MgBeSiB5 (space group P21/c) / r²SCAN / volume per atom: 9.6 Å³/atom
Zr5Al13Ge2 (space group I4/m) / r²SCAN / volume per atom: 17.2 Å³/atom
SbAs3Se6 (space group P21/m) / HSE06+D3 / volume per atom: 23.6 Å³/atom
Pt-Cu compound Pt5Cu (space group Cmmm) / r²SCAN / volume per atom: 14.7 Å³/atom
Be2Sc2Al4O11 (space group C2/c) / r²SCAN / volume per atom: 9.4 Å³/atom
sodium bismuth telluride (NaBiTe2) (space group R-3m) / r2SCANh / volume per atom: 32.8 Å³/atom
Ta41Sb8Se8 (space group C2) / r²SCAN / volume per atom: 20.4 Å³/atom
lanthanum indium oxide (La7In3O2) (space group I4/mmm) / r²SCAN / volume per atom: 28.5 Å³/atom
Ba24Zr3TcO31F (space group P4mm) / r²SCAN / volume per atom: 20.9 Å³/atom
Fe11V2O4(PO4)7 (space group P1) / r2SCAN+U / volume per atom: 11.8 Å³/atom
La2Ti2Si2O11 (space group P21/c) / r²SCAN / volume per atom: 12.6 Å³/atom
Zr28Ti8In8Pb6SnC20Bi6 (space group Cm), treated as non-magnetic / r²SCAN / volume per atom: 18.8 Å³/atom
magnesium tungsten oxide (Mg3WO6) (space group I4/mmm) / r2SCAN+rVV10 / volume per atom: 10.5 Å³/atom
LuTa3O9 (space group P21/m) / r2SCANh / volume per atom: 12.1 Å³/atom
Ti25Pd27Sn26 (space group R3) / r²SCAN / volume per atom: 19.7 Å³/atom
Ge3Si (space group P3m1) / r2SCAN+rVV10 / volume per atom: 21.8 Å³/atom